Simulation summary

RPBE on r²SCAN+rVV10 geometries predicts that one Mo atom on free-standing monolayer 1H-MoS2 with a 21.8° tilt boundary of pentagons and heptagons, with Mo-Mo bonds (remark: the same calculation in r2SCAN+rVV10 missed its lab check) has a binding energy (at its deepest site, against the free atom, positive if bound) of 4.26 eV, an energy relative to the free atom (at the transition state for passing through) of -3.59 eV, an energy relative to an adatom on the pristine sheet (at its deepest site) of -3.44 eV and an energy relative to an adatom on the pristine sheet (at the transition state for passing through) of -2.77 eV.

RPBE on rescaled r²SCAN geometries predicts that the Ta-C pair (Ta on Cu's site and interstitial C) in Cu [Fm-3m] (108-site supercell, 4.10 Å apart, sharing 1 host neighbour, C beside 6 Cu) (remark: not checked against measurements) has a binding energy (positive if they attract) of 0.020 eV.

rev-vdW-DF2 on r²SCAN+rVV10 geometries gives single W adatom on a free-standing h-BN monolayer containing a single B vacancy (remark: the same calculation in r2SCAN+rVV10 missed its lab check) a binding energy (at its deepest site, against the free atom, positive if bound) of 10.79 eV, an energy relative to the free atom (at the transition state for passing through) of -9.55 eV, an energy relative to an adatom on the pristine sheet (at its deepest site) of -10.44 eV and an energy relative to an adatom on the pristine sheet (at the transition state for passing through) of -9.20 eV.

RPBE on rescaled r²SCAN geometries predicts that the Ti-B pair (Ti on Al's site and interstitial B) in Al [Fm-3m] (108-site supercell, 4.46 Å apart, sharing 1 host neighbour, B beside 6 Al) (remark: not checked against measurements; takes r2SCAN's k-mesh correction, which is too large for this functional; the interaction reaches far, so further shells and periodic images may matter; may not be converged with the k-mesh) has a binding energy (positive if they attract) of 0.053 eV.

rev-vdW-DF2 on r²SCAN+rVV10 geometries gives one Ir atom on free-standing graphene with a 21.8° tilt boundary of pentagons and heptagons (remark: the same calculation in r2SCAN+rVV10 missed its lab check) a binding energy (at its deepest site, against the free atom, positive if bound) of 2.22 eV, an energy relative to the free atom (at the transition state for passing through) of 1.37 eV, an energy relative to an adatom on the pristine sheet (at its deepest site) of -0.71 eV and an energy relative to an adatom on the pristine sheet (at the transition state for passing through) of 2.87 eV.

r²SCAN+rVV10 predicts that one Ni atom on free-standing graphene with a divacancy whose 4 rim atoms are replaced by N and O in turn (remark: this method missed its lab check) has a binding energy (at its deepest site, against the free atom, positive if bound) of 4.38 eV, an energy relative to bulk Ni (at its deepest site) of 0.47 eV and an energy relative to an adatom on the pristine sheet (at its deepest site) of -3.19 eV.

RPBE on r²SCAN+rVV10 geometries predicts that Bi adatom on free-standing 1L 1H-WSe2 with one top-face Se atom exchanged for O (remark: the same calculation in r2SCAN+rVV10 missed its lab check) has a binding energy (at its deepest site, against the free atom, positive if bound) of -0.09 eV, an energy relative to the free atom (at the transition state for passing through) of 6.56 eV, an energy relative to an adatom on the pristine sheet (at its deepest site) of 0.03 eV and an energy relative to an adatom on the pristine sheet (at the transition state for passing through) of 6.50 eV.

RPBE-D3(0) on r²SCAN+rVV10 geometries gives one F atom on free-standing pristine monolayer 1H-WS2 (remark: barely checked against measurements) a binding energy (at its deepest site, against the free atom, positive if bound) of 1.40 eV and an energy relative to ½ F2 (at its deepest site) of -0.42 eV.

RPBE on r²SCAN+rVV10 geometries gives one Nb atom on suspended single-layer 1H-WS2 containing one W vacancy (remark: the same calculation in r2SCAN+rVV10 missed its lab check) a binding energy (at its deepest site, against the free atom, positive if bound) of 13.15 eV and an energy relative to an adatom on the pristine sheet (at its deepest site) of -11.56 eV.

HSE06+rVV10 on r²SCAN+rVV10 geometries predicts that single Rh atom on freestanding 1H-WS2 monolayer with one S vacancy in the top S layer (remark: the same calculation in r2SCAN+rVV10 missed its lab check) has a binding energy (at its deepest site, against the free atom, positive if bound) of 4.58 eV, an energy relative to the free atom (at the transition state for passing through) of 1.35 eV, an energy relative to an adatom on the pristine sheet (at its deepest site) of -2.20 eV and an energy relative to an adatom on the pristine sheet (at the transition state for passing through) of 3.73 eV.

HSE06+rVV10 on r²SCAN+rVV10 geometries gives one Rh adatom on free-standing monolayer 1H-MoS2 with three vacant S columns around one ring (remark: the same calculation in r2SCAN+rVV10 missed its lab check) a binding energy (at its deepest site, against the free atom, positive if bound) of 5.01 eV, an energy relative to the free atom (at the transition state for passing through) of -4.19 eV, an energy relative to an adatom on the pristine sheet (at its deepest site) of -2.37 eV and an energy relative to an adatom on the pristine sheet (at the transition state for passing through) of -1.55 eV.

rev-vdW-DF2 on r²SCAN+rVV10 geometries predicts that one Re atom on free-standing graphene with a divacancy whose 4 rim atoms each carry one H (remark: the same calculation in r2SCAN+rVV10 missed its lab check; a second code binds it more weakly; a lower state that displaces an atom of the sheet isn't counted) has a binding energy (at its deepest site, against the free atom, positive if bound) of 3.06 eV.